Calculated properties

| Compound | System | Functional | Remark | Result |
|---|---|---|---|---|
| NH$_2$/NH$_3$-terminated GaN(0001) (3:1, one ligand on every top Ga) after HCl adsorption at 5.7 nm⁻² | reaction HCl(g) → HCl(surface, split or whole), 1.05 nm² surface cell | RPBE//r2SCAN+rVV10 | not checked against measurements; a rebuilt layer, which a real surface needn't reach; the polar slab has an unscreened field | mean reaction energy between zero coverage and this coverage -1.15 eV; average ΔE of reaction over the coverage range from 3.8 per nm² to the present coverage -1.33 eV |
| rearranged form of bare C54-TiSi$_2$(001), after adsorbing 15.3 F per nm² | reaction 1/2 F2(g) → F(surface), 1.57 nm² surface cell | rev-vdW-DF2//r2SCAN+rVV10 | not checked against measurements; a rebuilt layer, which a real surface needn't reach | mean reaction energy between zero coverage and this coverage -4.14 eV; average ΔE of reaction over the coverage range from 11.5 per nm² to the present coverage -4.07 eV |
| 4H-SiC(0001):H (1 ML H on the top Si layer) after substitution of 12.2 H nm⁻² by Cl | reaction H(surface) + HCl(g) → Cl(surface) + H2(g), 0.98 nm² surface cell | RPBE//r2SCAN+rVV10 | r2SCAN+rVV10 missed its lab check on metals; a rebuilt layer, which a real surface needn't reach; on the hexagonally stacked one of this polytype's two terraces | mean reaction energy between zero coverage and this coverage 0.00 eV; average ΔE of reaction over the coverage range from 9.2 per nm² to the present coverage 0.68 eV |
| tetragonal SrTiO$_3$(001), SrO-ended, hydroxylated and restructured, bearing OH bridged between two Sr as well as lattice OH, with 5.0 OH nm⁻² replaced by Cl | reaction OH(surface) + HCl(g) → Cl(surface) + H2O(g), 1.21 nm² surface cell | RPBE//r2SCAN+rVV10 | not checked against measurements; a rebuilt layer, which a real surface needn't reach | mean reaction energy between zero coverage and this coverage -0.85 eV; average ΔE of reaction over the coverage range from 3.3 per nm² to the present coverage -0.76 eV |
| initially clean In$_{0.5}$Ga$_{0.5}$As(110) after adsorption of 12.3 Cl atoms per nm² | reaction HCl(g) → Cl(surface) + 1/2 H2(g), 1.46 nm² surface cell | RPBE//r2SCAN+rVV10 | r2SCAN+rVV10 missed its lab check on metals; a rebuilt layer, which a real surface needn't reach; the alloy is an ordered stand-in | mean reaction energy between zero coverage and this coverage -0.39 eV |
| initially bare GaAs(110), after adsorbing 17.7 O per nm² | reaction 1/2 O2(g) → O(surface), 1.35 nm² cell | HSE06//r2SCAN+rVV10 | r2SCAN+rVV10 missed its lab check on metals; a rebuilt layer, which a real surface needn't reach | mean reaction energy between zero coverage and this coverage -2.26 eV; average ΔE of reaction over the coverage range from 13.3 per nm² to the present coverage -1.98 eV |
| initially clean InP(110) after adsorption of 4.1 O atoms per nm² | reaction H2O(g) → O(surface) + H2(g), 1.47 nm² surface cell | RPBE//r2SCAN+rVV10 | r2SCAN+rVV10 missed its lab check on metals; a rebuilt layer, which a real surface needn't reach | mean reaction energy between zero coverage and this coverage -0.22 eV |
| NbN(100), bare before modification, with each of 1.3 N per nm² replaced by 3 F | reaction N(surface) + 3/2 F2(g) → 3 F(surface) + 1/2 N2(g), 0.78 nm² surface cell | r2SCAN+rVV10 | not checked against measurements | mean reaction energy between zero coverage and this coverage -11.74 eV |
| β-Si$_3$N$_4$(0001) (6.0 OH/nm², 6.0 NH/nm²) after uptake of 0.7 HF/nm² | reaction HF(g) → HF(surface, split or whole), 1.50 nm² surface cell | rev-vdW-DF2//r2SCAN+rVV10 | not checked against measurements; the starting surface has a lower form | mean reaction energy between zero coverage and this coverage -0.91 eV |
| diamond(100)-(2×1), with one H on each dimer atom, after adsorbing 3.0 HF per nm² | reaction HF(g) → HF(surface, split or whole), 1.01 nm² cell | RPBE//r2SCAN+rVV10 | r2SCAN+rVV10 missed its lab check on metals; a rebuilt layer, which a real surface needn't reach | mean reaction energy between zero coverage and this coverage 0.44 eV; average ΔE of reaction over the coverage range from 2.0 per nm² to the present coverage -0.22 eV |
| initially bare, fully dehydroxylated (siloxane-bridged) α-quartz SiO$_2$(0001) after loss of 4.9 O/nm² and uptake of 2 Cl per O lost | reaction O(surface) + 2 HCl(g) → 2 Cl(surface) + H2O(g), 1.44 nm² surface cell | RPA@PBEsol//r2SCAN+rVV10 | not checked against measurements; a rebuilt layer, which a real surface needn't reach | mean reaction energy between zero coverage and this coverage -0.14 eV |
| initially bare α-MoO3(010), after adsorbing 7.0 HCl per nm² | reaction HCl(g) → HCl(surface, split or whole), 1.29 nm² cell | HSE06//r2SCAN+rVV10 | not checked against measurements; a rebuilt layer, which a real surface needn't reach; the slab may be too thin | mean reaction energy between zero coverage and this coverage -0.25 eV; average ΔE of reaction over the coverage range from 5.4 per nm² to the present coverage -0.37 eV |
| partially Cl-substituted Ge(110):H (one H per top Ge atom, 6.6 H nm⁻² exchanged for Cl) | reaction H(surface) + 1/2 Cl2(g) → Cl(surface) + 1/2 H2(g), 1.36 nm² surface cell | rev-vdW-DF2//r2SCAN+rVV10 | r2SCAN+rVV10 missed its lab check on metals | mean reaction energy between zero coverage and this coverage -1.45 eV |
| F-covered cubic TaN(100) at a coverage of 7.8 F atoms/nm², starting from the clean surface | reaction 1/2 F2(g) → F(surface), 0.77 nm² surface cell | RPBE//r2SCAN+rVV10 | not checked against measurements; r2SCAN+rVV10's magnetism here may be an artefact; the starting surface has a lower form | mean reaction energy between zero coverage and this coverage -4.16 eV; average ΔE of reaction over the coverage range from 5.2 per nm² to the present coverage -3.96 eV |
| Nb(110) surface carrying 1.1 adsorbed bromine atoms per nm², with no termination before adsorption | reaction 1/2 Br2(g) → Br(surface), 0.92 nm² surface cell | RPBE//r2SCAN+rVV10 | r2SCAN+rVV10 missed its lab check | mean reaction energy between zero coverage and this coverage -2.73 eV |
| initially bare Pd(111), after adsorbing 15.3 Br per nm² | reaction HBr(g) → Br(surface) + 1/2 H2(g), 0.79 nm² cell | rev-vdW-DF2//r2SCAN+rVV10 | r2SCAN+rVV10 missed its lab check; a rebuilt layer, which a real surface needn't reach; its electronic state is in doubt; r2SCAN+rVV10's magnetism here may be an artefact | mean reaction energy between zero coverage and this coverage -0.53 eV |